Rb2NaPuO4 in P2/m by r2SCAN -> energy above the convex hull 0.0 meV/atom, atomization energy per atom 4.46 eV per atom, ρ_calc 6.12 g/cm3, DFT+SOC formation energy -2.350 eV per atom